With DFT (LDA), we obtain for Rb2MoOBr5 (I4mm, no. 107) (fixed Cs2MoOBr5 cell) a total magnetic moment per atom of 0.11 μB per atom.
Calculations on Mn3HgTe4 (Pm, no. 6) with r²SCAN+rVV10 (remark: not the ground state) yield a total magnetic moment per atom of 1.88 μB per atom.